[DD-r2SCAN] diamond-cubic Ge (Fd-3m), Sb on Ge's site next to a vacancy of Ge, net spin 1 μB at charge 0 and 2 μB at charge -1 (remark: the spin is unsure; depends on the cell's size; from an extrapolated curve; such barriers missed their lab check, and real ones can be far lower): classical electron trapping barrier from configuration-coordinate potential energy curves, defect charge 0 before capture = 1.45 eV
[ωB97M-V//ωB97X-D3(BJ)] the gas-phase dissociation AlI2⁺ → AlI + I⁺ (remark: not checked against measurements): reaction energy for dissociation at 0 K = 4.62 eV
[LAK ΔSCF on r2SCAN geometries] amorphous HfO₂ film with TaN(001) top and bottom electrodes and 4.8 × 10¹⁴ cm⁻² of extra oxygen, Ta atom (bonded to 6 N at 2.16 to 2.37 Å and 2 Ta at 2.75 to 2.78 Å; 4.3 Å into the electrode from the electrode's outer plane) in a stack (remark: atoms' shifts narrowly missed their lab check; one small model of the interface; the stack has a lower, rebuilt form): offset of the solid's Fermi-referenced Ta 4f binding energy from the vacuum-referenced Ta 4f ionization energy of gaseous TaF₅ = -11.81 eV, ΔE_B(Ta 4f) relative to the mean line inside the electrode = -0.03 eV
[HSE06 (relaxed in HSE06)] molecular O₂ at an interstitial site in a-In-Zn-O (In:Zn atomic ratio 1:5), mean over near-void sites (remark: a learned potential made the glass; not checked against measurements, and a related check on crystals missed): (-/2-) charge transition level below the CBM = 0.36 eV
[optB88-vdW//rev-vdW-DF2] the reaction NH3* + O* → NH2* + OH* on Rh(111) precovered with 9.9 O per nm², 1.01 nm² cell (remark: the same calculation in rev-vdW-DF2 missed its lab check on clean surfaces' barriers; the layer rearranges into a higher form than its reference, and a lower one may exist; the search may have missed a lower arrangement of the layer): E_a relative to separately adsorbed reactants = 1.32 eV, E_a of the reverse step, with the products adsorbed apart as the reference = 0.64 eV, transition-state destabilization relative to the clean surface, both energies referenced to the gas (positive = less stable) = 1.62 eV
[r2SCAN-D4//ωB97X-D3(BJ)] gas-phase dissociative ionization e⁻ + CuCl(vtms) → Cu(vtms)⁺ (rearranged) + Cl + 2 e⁻, vtms: vinyltrimethylsilane (remark: not checked against measurements): 0 K thermochemical threshold energy = 10.80 eV
[ωB97X-D3(BJ)] pre-reaction complex in the gas-phase reaction of CH₃C(O)OH with cyclo[NHSiH₂NHSiH₂] to give CH₃C(O)OSiH₂NHSiH₂NH₂, singlet; second reactant: a molecular model of a silazane ring of two Si; surface modeled: silicon nitride: Si–O distance (bond formed in the reaction) = 2.73 angstrom, Si-O Mayer bond order (bond formed by the reaction) = 0.09
[optB88-vdW//r2SCAN+rVV10] clean (100)-oriented TiN surface, reaction WF6 → WF6* (between the inhibitors) at a full inhibitor layer of acetylacetone (enol) (bound by Hacac → C5H7O2* + ½ H2; 3.4 per nm²), less one molecule per cell,, 1.78 nm² periodic slab model (remark: not checked against measurements; its electronic state is in doubt; the adsorbed precursor is ionized, so this holds only at about one per cell; the top may be a constrained point on the way into the layer): transition-state energy relative to the adsorbed state = 0.40 eV
[HSE06 ΔSCF on r2SCAN+rVV10 geometries] (0001) face of hexagonal-phase La₂O₃ after hydroxylation, with OH at an areal density of 10.0 nm⁻², Hf atom (in C6H16HfN2; bonded to 2 N, and to 3 O of the surface) of the adsorbed product of the step O-H* + O-Hf(NEtMe)3* → (O)2Hf(NEtMe)2* + HNEtMe (earlier: Hf(NEtMe)4 binds at O-H and loses NEtMe as HNEtMe), at a coverage of 0.83/nm² (remark: its lab check passed, but had no case like this; one of several forms of this termination; the surface is metastable, as it has a lower form; its calibration, in a metal, may not carry over; the product may have lower forms; a little less sure, as it converged slowly; less sure for a transition metal in a compound): Hf 4f7/2 BE (vs. E_vac of the adsorbate-free surface, one-point calibration to experiment) = 18.45 eV
[r²SCAN] amorphous In-Ga-Zn oxide (In:Ga:Zn = 4:2:3), O atom (neighbours Zn at 1.93 Å (which has 4 O), Zn at 2.06 Å (4 O), Zn at 2.07 Å (4 O), In at 2.18 Å (5 O); 2.58 Å from the defect) at an O vacancy (charge +2; the missing O was bonded to 2 In and 2 Zn; nearest metals In at 2.2 Å, Zn at 2.3 Å, Zn at 2.4 Å, In at 2.5 Å and In at 3.4 Å) (remark: not checked against measurements; a learned potential made the glass; without the cell's charged background, about 0.2 eV higher per unit of positive charge; with the core hole its sign may differ): ΔE_B(O 1s, initial state) with respect to the pristine-film O average = 0.29 eV, initial-state ΔBE(O 1s) vs. the same atom without the defect = 0.83 eV
[r²SCAN] amorphous InGaZnO_x (In/Ga/Zn molar ratio 1/3/2), O atom (bonded to 2 Ga and 1 Zn; 3.17 Å from the defect) at interstitial H (charge +1; as a hydroxyl; nearest metals Zn at 2.4 Å, Ga at 2.4 Å, In at 2.7 Å, Zn at 3.1 Å and In at 3.1 Å) (remark: not checked against measurements; a learned potential made the glass; without the cell's charged background, about 0.2 eV higher per unit of positive charge; with the core hole its sign may differ): ΔE_B(O 1s, initial state) with respect to the pristine-film O average = 0.63 eV, initial-state ΔBE(O 1s) vs. the same atom without the defect = 0.00 eV
[transition-state theory on HSE06-D3(BJ)//r2SCAN+rVV10] Cu₂O(100) with 5.6 bridging OH/nm² (model of native copper oxide), reaction HfCp2Me2 → Hf(C5H5)2Me* + Me* (with one of the surface's OH pulled off it and onto the Hf in the product's settled form, so that the unit has no bond to the surface; HfCp2Me2 = bis(cyclopentadienyl)dimethylhafnium), at a gas pressure of 10 Pa, in a 1.43 nm² simulation cell (remark: r2SCAN+rVV10 missed its lab check on sticking probabilities; a product has no bond to the surface, and might desorb; the product can fall back, so it assumes a further step that takes 1 s; with estimated vibrations): log10 of the net rate per site in s⁻¹ at 150 °C, ignoring competing reactions = -1.7, log10 of the net rate per site in s⁻¹ at 250 °C, ignoring competing reactions = -1.8, log10 of the net rate per site in s⁻¹ at 350 °C, ignoring competing reactions = -1.9, log10 of the net rate per site in s⁻¹ at 450 °C, ignoring competing reactions = -2.5
[ωB97M-V//ωB97X-D3(BJ)] reaction Mo(CF₃)Cl₅⁺(g, rearranged) → Mo(CF₃)Cl₄(g) + Cl⁺(g) (remark: not checked against measurements): reaction energy for dissociation at 0 K = 7.31 eV
[PBE0-D4//rev-vdW-DF2] bulk solid W(C₆H₆)(CO)₃, molecular crystal, space group P21/m, Z = 2 in the primitive cell (remark: the same calculation in rev-vdW-DF2 missed its lab check on differences between like compounds): sublimation energy excluding zero-point and thermal contributions = 111.2 kJ/mol, heat of sublimation at 298 K = 104.1 kJ/mol, D4 dispersion correction to the static sublimation energy = 88.1 kJ/mol
[rev-vdW-DF2] Mo((CH3)3CN)2(HN(CH3)2)(NH) adsorbed on Mo/N-terminated β-Mo2N(001) (remark: this method missed its lab check): energy of formation from Mo(s), CH₄(g), NH₃(g) and H₂(g) = 4.08 eV
[r2SCAN-D4//ωB97X-D3(BJ)] gas-phase dissociative electron attachment e⁻ + Fe(allyl)2 → Fe(allyl)⁻ + allyl (remark: not checked against measurements): 0 K thermochemical threshold energy = 2.43 eV
[PBE0-D3(BJ)/SMD//B3LYP-D4 with no outer waters and a literature proton hydration energy] acid–base equilibrium [In(OH)(H₂O)₅]²⁺ ⇌ H⁺ + [In(OH)₂(H₂O)₄]⁺ in aqueous medium (remark: the same calculation in ωB97M-V/SMD missed its lab check; the method's mean absolute error on like measurements is 4.1 log units): pKa (25 °C) = 3.1
[HSE06 on r2SCAN geometries] amorphous InGaZnO_x (In/Ga/Zn molar ratio 3/1/1), O atom (bonded to 2 In and 2 Zn; 3.15 Å from the defect) at interstitial H (charge -1; as H on metal; nearest metals Zn at 1.6 Å, Zn at 1.7 Å, In at 2.6 Å, In at 2.7 Å and In at 3.5 Å) (remark: such values missed their lab check; a learned potential made the glass; usually not the lowest form at this charge; includes a lasting rearrangement of the glass; the sign means little, as η is near 1): nuclear quadrupole coupling constant C_Q of ¹⁷O = 2.19 MHz
[PBEsol (partly with r2SCAN force constants) + T-matrix and Boltzmann transport] β-Si₃N₄, Al_{Si}, defects of charge -1 at 1×10²⁰ cm⁻³, no scattering by free electrons or holes, mean over crystal directions (remark: the same calculation in r2SCAN missed its lab check on dopants that give free carriers; the defect's scattering is probably a little low; this method makes the pure crystal's conductivity far too high): lattice contribution to the thermal conductivity at 200 K = 211 W/mK, lattice contribution to the thermal conductivity at 400 K = 93.2 W/mK, lattice contribution to the thermal conductivity at 600 K = 59.0 W/mK
[PBE0-D3(BJ)/SMD//B3LYP-D4] W-O scission by HO₂⁻(aq) (no O-O scission in the anion, WO₃ modeled as the cluster WO₂(OH)-OWO₂OH), microsolvated by 3 extra waters, 1 mol/L etchant, metal binds the entering ligand first (remark: this method missed its lab check; the change with temperature is unreliable; rough, as its top isn't a saddle; the metal has fewer neighbors than in many solids, so may react far more easily than its film; the metal may hold too few waters; ωB97M-V's barriers on metals are below measured ones; forms with a further bridge, which can be much lower, were left out): log10 of the pseudo-first-order Eyring rate constant per bond in s⁻¹ at 80 °C and 1 mol/L etchant = 7.1
[RPBE on rescaled r2SCAN geometries] W (Im3̄m), free-standing 2.92 nm thick (110) film, thickness 13 ML, temperature 300 K, current direction [11̄1̄] (remark: not checked against measurements): ballistic electrical conductance per unit width with a rigid -0.2 eV shift of the Fermi level = 32.9 G₀/nm, ballistic electrical conductance per unit width with a rigid -0.1 eV shift of the Fermi level = 33.1 G₀/nm, ballistic electrical conductance per unit width with a rigid +0.1 eV shift of the Fermi level = 39.1 G₀/nm, ballistic electrical conductance per unit width with a rigid +0.2 eV shift of the Fermi level = 42.5 G₀/nm
[HSE06-D3(BJ)//r2SCAN+rVV10] amorphous Ta2O5 with 4.7 OH per nm², reaction O-H* + Ru(EtCp)2 → O-Ru(EtCp)* + EtCpH (Ru(EtCp)2 = bis(ethylcyclopentadienyl)ruthenium) at a full inhibitor layer of bis(dimethylamino)dimethylsilane (bound by SiMe2(NMe2)2 + H* → SiC4H12N* + C2H7N; 3.1 per nm²), less one molecule per cell,, 1.27 nm² cell (remark: not checked against measurements; one patch of a glass that a learned potential made; the slab has a lower form): adsorbed-product state energy with respect to the isolated reactants = 0.89 eV, net reaction energy with reactants and products at infinite separation = 2.00 eV
[HSE06 ΔSCF on r2SCAN geometries] bixbyite In₂O₃, Fᵢ, charge -1, atom: F with 4 In at 2.23 to 2.44 Å and 6 O at 2.45 to 2.55 Å, part of the defect (remark: such values missed their lab check, which had only other elements): F 1s core-level shift with respect to F_O in the +1 charge state = -2.19 eV
[unimolecular rate theory on ωB97M(2)//PBE0-D3(BJ)] gaseous Zn(iPr-amd)(C2H5), 10 Pa in 100 Pa of N2, iPr-amd: N,N'-diisopropylacetamidinate (remark: the same calculation in ωB97M-V missed its lab check on main-group rates; faster routes may be missing): common logarithm of the total one-step unimolecular decomposition rate constant, in s⁻¹, at 100 °C = -14.7, common logarithm of the total one-step unimolecular decomposition rate constant, in s⁻¹, at 200 °C = -8.9, common logarithm of the total one-step unimolecular decomposition rate constant, in s⁻¹, at 300 °C = -5.1, common logarithm of the total one-step unimolecular decomposition rate constant, in s⁻¹, at 400 °C = -2.1, temperature for a total one-step unimolecular decomposition rate of 0.01 s⁻¹ = 405 °C
[r2SCAN+rVV10] bare NiAl(110), surface Al atom (bonded to 6 Ni and 4 Al, and to F of the adsorbate; 0.1 Å above the adsorbate-free surface's top heavy atom; one of 2 alike) beside reacted XeF2 (split into Xe (with no bond to the surface) and 2 × F (on Al)), coverage 1.08 per nm² (remark: other products may be lower): shortest Al–Ni bond length = 2.48 angstrom, length of the longest aluminum–nickel bond = 2.67 angstrom, shortest Al–Al bond = 2.81 angstrom, maximum bond distance r_max(Al–Al) = 3.02 angstrom, interatomic distance of the Al-F bond (substrate to adsorbate) = 1.93 angstrom
[transition-state theory on r2SCAN+rVV10 (no better than guessing on published processes)] a-WO₃ vs. a-SiO₂ substrate pair (the former modeling W native oxide with 4.1 OH/nm², the latter with 4.1 OH/nm²), initial uptake of tricarbonyl(trimethylenemethane)ruthenium after the inhibitor butylphosphonic acid (100 Pa; a layer with a one-molecule gap in each cell wherever it stays), 10 Pa precursor partial pressure (remark: this method missed its lab check on sticking probabilities; first steps on ideal surfaces, not a film's selectivity; one patch of a glass that a learned potential made; the reference surface relaxed to a lower form; the slab has a lower form; this approach missed its lab check on selectivity; uptake on SiO2 may be too high; uptake on oxidised W is rough): orders of magnitude in uptake-rate ratio, oxidized W over SiO₂, at 150 °C = 15.4
[PBE0-D3(BJ)//ωB97X-D3(BJ)] gaseous InO2, name: indium dioxide (remark: not checked against measurements): vertical ionisation energy (VIE) = 9.66 eV, vertical electron affinity = 3.25 eV, EA_adiab = 3.39 eV, negative-ion vertical detachment energy = 3.40 eV
[r2SCAN on HSE06 geometries] ordered Hf₀.₅Zr₀.₅O₂ (Pc), Ti_{Hf}, polar orthorhombic phase, Hf and Zr in alternate (001) planes, charge -1, spin 1/2, about C1 symmetry, nucleus: O with 2 Zr at 2.12 to 2.24 Å, 1 Ti at 2.14 Å and 1 Hf at 2.21 Å, 2.14 Å from the atom with the most spin (remark: in a test radical the isotropic part was over 25% off the all-electron value): ¹⁷O Fermi contact term = 0.23 MHz, A_dip(¹⁷O) (A∥ = A_iso + 2A_dip) = -1.90 MHz
[GGA-PBEsol] titanium silicide (Ti₅Si₃) (P6₃/mcm), antisite disorder, long-range order parameter S = 0.76, with 1 fully ordered and 0 fully disordered: shortest Si–Si distance = 2.29 angstrom, shortest Si–Ti distance = 2.36 angstrom, shortest Ti–Ti distance = 2.46 angstrom
[RPBE//rev-vdW-DF2] N₂H₄ on the mixed hafnium/nitrogen-terminated HfN (100) surface (remark: the same calculation in rev-vdW-DF2 missed its lab check; the program warned about an electronic state): energy of adsorption (negative = exothermic) = -0.61 eV, formation energy referenced to gas-phase NH₃ and H₂ = 1.40 eV
[r2SCAN+rVV10] non-crystalline HfO₂ with 6.7 F atoms per square nanometre, etch step *HfF4 + HCl(g) → *HfF4-Cl + H (on 1 O) (HCl splitting its H-Cl bond), 1.19 nm² cell, Hf site starting with 1.96, 2.03 and 2.03 Å bonds to O and 2.16, 2.18, 2.25 and 2.43 Å bonds to F (remark: not checked against measurements; one patch of a glass that a learned potential made; one site of one small amorphous model; other bonds change too; the product isn't quite the equation's; the surface is metastable, as it has a lower form): reaction energy relative to the separated reactants = -1.24 eV
[PBE0-D3(BJ)/SMD//B3LYP-D4] aqueous Si-O scission with OH⁻ as the etching species (SiF₃-OSi(OH)F₂ cluster for SiO₂), associative attack at 1 molar etchant, with 3 more water molecules included explicitly (remark: this method missed its lab check): Gibbs energy of the fourth transition state relative to the separated reactants (Si-O breaks and 3 H transfers, 25 °C) = -34.7 kJ/mol, product-complex free energy at 25 °C, referenced to the free reactants = -86.3 kJ/mol